MnCuAu2 (I4/mmm) | r²SCAN | imaginary part of the interband dielectric function at 3 eV: 11 | imaginary part of the interband dielectric function at 5 eV: 4.7
Sr3Rh2Sn4 (C2/m) | r²SCAN | average net Bader charge per Sr atom: 1.35 e | average net Bader charge per Rh atom: -0.98 e | average net Bader charge per Sn atom: -0.53 e
Sc4In3Sn (Pmm2) | r²SCAN | ωp: 3.09 eV | root-mean-square Fermi velocity: 3.23 ×10⁵ m/s | interconnect figure of merit ρλ: 17.5 ×10⁻¹⁶ Ω m² | minimum plasma frequency: 2.47 eV | ωp,max: 3.84 eV | product of resistivity and electron mean free path along the most favourable axis: 10.9 ×10⁻¹⁶ Ω m²
Sr2AgGaN (P2_1/m) | r²SCAN | 2p orbital population per N atom (occupied states): 4.6 | centroid of the occupied N 2p PDOS (EF = 0): -2.70 eV
Rb7Mn12Sb12 (C2/m) | r2SCAN+rVV10 | minimum Mn–Sb interatomic distance: 2.66 angstrom | minimum Rb–Sb interatomic distance: 3.59 angstrom
CsCuScF6 (Imma) | r2SCAN+U | 5p orbital population per Cs atom (occupied states): 6.0 | band center ε_5p − E_VBM of occupied Cs states: -6.12 eV | 3d orbital population per Cu atom (occupied states): 9.1 | band center ε_3d − E_VBM of occupied Cu states: -2.83 eV | 3d orbital population per Sc atom (occupied states): 1.0 | band center ε_3d − E_VBM of occupied Sc states: -3.76 eV
Rb2GeO2Se (C2/m) | r2SCAN+rVV10 | me*: 0.41 m₀
TiRhIr (P6_3/mmc) | r²SCAN | 3d orbital population per Ti atom (occupied states): 2.8 | centroid of the occupied Ti 3d PDOS (EF = 0): -2.69 eV | 4d orbital population per Rh atom (occupied states): 8.3 | centroid of the occupied Rh 4d PDOS (EF = 0): -3.19 eV | 5d orbital population per Ir atom (occupied states): 8.0 | centroid of the occupied Ir 5d PDOS (EF = 0): -3.26 eV
BaAuSi (P2_13) | r²SCAN | calculated Eg: 0.00 eV
Na4LiCe3S8 (R-3m) | r²SCAN | Li-site Vzz: 0.02 ×10²¹ V/m²
Nb3Mn (Cmcm) | r²SCAN | bulk modulus B0: 136 GPa
Ti6Ir5Ga (C2/m) | r²SCAN | elastic stiffness constant C46: 22.0 GPa
VFeCoRu (Pmmm) | r²SCAN | formation energy: -0.14 eV atom⁻¹
Ti4Ni2N (Fd-3m) | r²SCAN | elastic stiffness constant C11: 335 GPa | elastic stiffness constant C12: 125 GPa | elastic stiffness constant C44: 90.8 GPa
LiAcPt2Ge2 (P-3m1) | r²SCAN | Re(ε) at 633 nm: -3.0 | dielectric loss factor ε″ at 633 nm wavelength: 14
La3RhIn3Pb2 (P-62m) | r²SCAN | cell volume per atom: 27.7 A^3/atom
Sr2Pd3Ga4Sn (P-4m2) | r²SCAN | width of the hyperbolic region: 0.00 eV | average interband contribution to Im(ε) in the 800–2500 nm range: 39
VAl13 (C2/m) | r²SCAN | imaginary part of the interband dielectric function at 3 eV: 21 | imaginary part of the interband dielectric function at 5 eV: 4.1
Sr2Zn5Ga3 (P-4m2) | r²SCAN | unscreened Drude plasma frequency ħω_p: 5.48 eV | lowest unscreened intraband plasma energy over electric-field directions: 4.76 eV | lowest plasmon energy ħω_pl: 11.95 eV | plasmonic figure of merit −ε′/ε″ at 633 nm: 0.21 | fraction of incident sunlight absorbed by an opaque specimen: 34 % | daylight transmittance of a 10 nm film: 24 %
Mg2Pd5In (Pbam) | r²SCAN | ⟨V_Bader⟩(Mg): 5.5 Å^3 | ⟨V_Bader⟩(Pd): 19.8 Å^3 | ⟨V_Bader⟩(In): 16.2 Å^3
MgPd6Al (P4/mmm) | r²SCAN | ωp: 5.23 eV | root-mean-square Fermi velocity: 4.34 ×10⁵ m/s | interconnect figure of merit ρλ: 9.59 ×10⁻¹⁶ Ω m² | minimum plasma frequency: 5.15 eV | ωp,max: 5.40 eV | product of resistivity and electron mean free path along the most favourable axis: 9.28 ×10⁻¹⁶ Ω m²
TlSn2VF8 (P-1) | r2SCAN+U | hole effective mass at 30° from [11−1]: 3.1 m₀ | hole effective mass at 26° from [101]: 6.5 m₀ | hole effective mass at 8° from [1−1−1]: 16 m₀
Na2Mo2O7 (P-1) | r²SCAN | hole effective mass at 2° from the a axis: 3.6 m₀ | hole effective mass at 9° from [01−1]: 37 m₀
LaBiO3 (C2/c) | r2SCAN shifted to the HSE06 gap | direct absorption onset at α = 1 μm⁻¹: 4.35 eV | calculated energy difference ΔE (absorption onset minus band gap): 0.04 eV | direct absorption onset at α = 10 μm⁻¹: 4.88 eV | absorption coefficient at 589 nm from direct transitions: 0.00 per μm | ideal solar conversion efficiency of a 0.5 micron thick PV cell without phonon-assisted absorption: 0.0 %